| Crystal | Symmetry | Case | Method | Remark | Result |
|---|---|---|---|---|---|
| HfO2 (polar orthorhombic, Pca2_1) with Al on 6.25% of cation sites and O-site vacancies of which 1.56% of O sites are compensating and 1.56% uncompensated | - | stress-free, one quasi-random Hf30Al2O62 cell, uniform polarization reversal through the tetragonal structure | PBEsol | the same calculation in r2SCAN+rVV10 missed its lab check; the tetragonal structure is distorted; real films switch at far lower fields | intrinsic coercive field from the path's steepest slope (forward) 15.3 MV/cm; intrinsic coercive field from the path's steepest slope (backward) 8.1 MV/cm |
| quartz (silicon dioxide) | P3221, #154 | F–F complex (F_{i}–F_{i}), charge -1, spin 1/2, about C1 symmetry, nucleus: Si with 2 F at 1.66 to 1.70 Å and 4 O at 1.68 to 1.85 Å, 1.85 Å from the atom with the most spin | DD-PBE0 on HSE06 geometries | this charge is never the stable one; HSE06, which gave the structure, may spread the hole too far; the isotropic part lacks core polarization | isotropic ²⁹Si hyperfine coupling a 20.3 MHz; axial ²⁹Si hyperfine coupling b (A∥ = a + 2b) 0.18 MHz |
| reaction H2* → 2 H* on Si-terminated MnP-type RhSi(011) (axes b < a < c) | - | - | optB88-vdW//rev-vdW-DF2 | the same calculation in rev-vdW-DF2 missed its lab check; DFT didn't follow the whole path | activation barrier from the adsorbed reactant 0.32 eV; energy of the transition state relative to the gas-phase reactant 0.25 eV |
| InGaZnO4 in a low-density amorphous state at 5.53 g/cm³ | - | O atom (bonded to 1 In, 1 Ga and 1 Zn; 2.90 Å from the defect) at an O vacancy holding two H (charge +2; as one H on metal and a hydroxyl; the missing O was bonded to 2 In, 1 Ga and 1 Zn; nearest metals Ga at 1.7 Å, Zn at 2.0 Å, In at 2.6 Å, In at 2.9 Å and Ga at 3.1 Å) | HSE06 on r2SCAN geometries | such values missed their lab check; a learned potential made the glass | quadrupole coupling C_Q of ¹⁷O 5.93 MHz |
| aqueous conversion of [Co(NH3)4(H2O)2]²⁺ (octahedral, quartet) to [Co(NH3)4]²⁺ (tetrahedral, quartet) | - | balanced by liquid water | LC-ωPBE-D3(BJ)/SMD//B3LYP-D4 with no outer waters | not checked against measurements | standard Gibbs energy change at 25 °C -18.4 kJ/mol |
| zinc- and niobium-codoped wurtzite GaN, with 8.33% and 4.17% of cation sites occupied, respectively | - | stress-free, one quasi-random Ga42Zn4Nb2N48 cell | LDA | not checked against measurements | electromechanical coupling kt² 2.1 % |
| LiAl (lithium aluminide) | Fd-3m, #227 | randomly placed Li vacancies, 6.2 per 100 lattice sites, or 12% of the Li sites | PBEsol | - | typical distance from Li to the nearest Li 2.75 Å; typical distance from Li to the nearest Al 2.70 Å; typical distance from Al to the nearest Al 2.70 Å |
| monoclinic (P21/c) ZrO2 where Gd and Ti occupy 12.5% and 6.25% of the cation sites and compensating vacancies occupy 3.12% of the O sites | - | stress-free, one quasi-random Zr26Gd4Ti2O62 cell | r2SCAN+rVV10 | - | monoclinic angle 98.9 degrees; volume per cation site 35.45 Å³ |
| amorphous AlN | - | one He atom, at one cell's bottleneck, in a ring of 4 Al and 4 N atoms, centred 1.69 Å from the nearest atom of the undisturbed glass, closest contact He to Al 1.82 Å | r2SCAN on r2SCAN+rVV10 geometries | not checked against measurements; a learned potential made the glass | barrier to permeation (highest point of the easiest path through the glass, relative to the free gas) 2.23 eV; barrier to diffusion (highest point of the easiest path through the glass, relative to the lowest site) 1.58 eV |
| substitutional P impurity at a lattice site 2.2 Å beneath the (111) surface of Rh | - | - | RPBE on rescaled rev-vdW-DF2 geometries | the same calculation in rev-vdW-DF2 missed its lab check on pure metals | substitution energy (P taken from gaseous PH3 minus 3/2 H2, Rh returned to solid Rh) -0.22 eV; segregation energy (from the like site 4.3 Å deep, negative if this site is favored) -0.35 eV |
| gas-phase reaction SnCl(OiPr)3 → SnCl(OiPr)2 + OiPr | - | - | PBE0-D3(BJ) | - | Sn-O distance to the leaving ligand in the reactant 1.944 Å; total Wiberg-Mayer bond order to the leaving ligand 0.75; relaxed force constant of the bond that breaks 327 N/m; Bader charge on the leaving ligand in the reactant -0.59 e; electronic dissociation energy to unrelaxed fragments 324 kJ/mol |
| amorphous indium-zinc oxide (1:1 In:Zn) | - | In atom (bonded to 5 O at 2.10 to 2.21 Å), defect-free, quenched sample 3 | r2SCAN with semicore states | such values missed their lab check, which had only other elements; a learned potential made the glass | quadrupole coupling C_Q of ¹¹⁵In -105 MHz |
| the first transition state in the aqueous cleavage of the Si-O bond of SiF3-OSiH3 (a cluster model of SiO2) by HF with acetic acid | - | 3 further explicit waters, etchant at 1 mol/L, its parts already together, associative path; at this point: Si-F forms and H transfer | ωB97M-V/SMD//B3LYP-D4 | - | Si-O Wiberg bond order (bond to the leaving group) 0.77; intrinsic atomic orbital charge on the central Si 2.08 e; intrinsic atomic orbital charge on the leaving O -1.01 e; Si-F Wiberg bond order (forming bond) 0.19 |
| Ru(0001) with 1 ML of H in fcc hollow sites | - | reaction Ru(EtCp)2 → C14H17Ru* + H* (by C-H scission; Ru(EtCp)2 = bis(ethylcyclopentadienyl)ruthenium), 1.01 nm² cell | RPBE//r2SCAN+rVV10 | not checked against measurements | reaction energy (from the separated reactants to the adsorbed products) 2.44 eV |
| decomposition of chemisorbed or physisorbed CH2NH to surface-bound CHNH and H on Ni/Si-terminated NiSi(111) | - | - | r2SCAN+rVV10//rev-vdW-DF2 | not checked against measurements | reaction energy (each species adsorbed separately) 0.06 eV |
| amorphous Hf2Si2O5N2 | - | reaction Hf-O + H2O → Hf-OH + H-O of one molecule with one Hf-O bond, at one 1.89 Å bond picked as typical, with the attacked Hf bonded to 3 O and 2 N, and the leaving O to 1 Si and 1 Hf at an angle of 157° to the bond, with the molecule beside it, before it reacts | r2SCAN+rVV10 | a learned potential made the glass | distance from the attacked Hf to the leaving O 1.89 Å; distance from the attacked Hf to the molecule's O 2.41 Å; distance from the molecule's O to the transferred H 0.97 Å; distance from the leaving O to the transferred H 2.58 Å |